We ran revTPSS on InAlPSb (Pm) and found that its volume is 27.2 Å³/atom.
When Pt₂AuZn (Pmm2) (on the lattice of Pt2CuZn) is calculated with HSE06, the density of states within about 0.2 eV of the Fermi level is 0.291 states/eV per atom and the mean Fermi velocity is 8.983 10⁵ m/s.
When TaIr (P4/mmm) is calculated with PET-OMat-S (machine-learned potential), the lowest optical phonon at the zone centre (negative if imaginary) is 117.9 cm⁻¹.
When Zr2Pd (C2/m) is calculated with HSE06, the density of states within about 0.4 eV of the Fermi level is 0.557 states/eV per atom.
When Sr₂Y (R-3m) is calculated with r2SCAN (remark: doubtful), the Drude plasma energy (in the basal plane) is 2.222 eV.
We ran r2SCAN+rVV10 on NiIn₂S₄ (nickel indium sulfide) (C2/m) and found that its bulk modulus is 41 GPa.
We ran r2SCAN+D3(BJ) on Sr₂H₄Se₃S (Cm) and found that its mean distance from S to its nearest neighbour is 1.343 Å and its mean distance from Se to its nearest neighbour is 1.460 Å.
We ran PBEsol on K₂CdO₂ (I4/mmm) and found that its elastic constant C33 is 100.5 GPa, its elastic constant C44 is 9.57 GPa, its Poisson's ratio (Hill average) is 0.302, its longitudinal speed of sound in a polycrystal is 3.860 km/s, its transverse speed of sound in a polycrystal is 2.054 km/s and its elastic Debye temperature is 248.5 K.
We ran HSE06 on ordered Cs₀.₅Li₂.₅Bi (P3m1) and found that its theoretical band gap is 0.30 eV.
When B2 MgAg is calculated with LDA, the density of states within about 0.4 eV of the Fermi level is 0.296 states/eV per atom.
We ran TM on HfReS₂Te₂ (P3m1) (remark: doubtful: it includes the strain energy of another functional's geometry) and found that its formation energy is -0.53 eV/atom.
We ran HSE06 on FePtF₆ (R-3) and found that its net magnetic moment is 0.50 μB/atom.